Simulation summary

SrMg2I6 (strontium magnesium iodide), Cl_I (next to 2 Mg and 1 Sr) in a sheet, 1/18 substitution; PBEsol; substitutional energy -0.81 eV
Sc-Hf-Co compound Sc2Hf2Co3 (R-3m); PET-OMat-S (machine-learned potential) (remark: without LO-TO splitting); highest-frequency Γ mode without LO–TO splitting 252 1/cm
CaYCu2Ge2 (calcium yttrium copper germanide) (P-3m1); PET-OMAD-S (machine-learned potential); min. optical phonon freq. at Γ (imag. as negative) 30.51 1/cm
Ba3MgZn5Sb6 (P31m); PBEsol; atomic volume 28.7 Å3/atom
Zr6CuTe2 (zirconium copper telluride) (P-62m), (10-10) facet, 19.7 Å thick film; HSE06; calculated band gap 0.00 eV
Au-Cu-Sn-Bi compound Au2Cu2SnBi (I4mm), Zn_Au (next to 1 Au, 4 Bi, 4 Cu and 1 Sn), 1/10 substitution; HSE06; substitutional energy 0.19 eV
Ta2VO6 (tantalum vanadium oxide) (P42/mnm), Ge_O (site 1 of 2), 1/24 substitution; r²SCAN (remark: not the ground state); substitutional energy 9.39 eV
Ta-Rh compound TaRh (P2/m), (001) facet, 18.1 Å thick film; HSE06; calculated band gap 0.00 eV; vs observed: bulk TaRh (phase not stated): band gap 0 eV (a metal, no gap)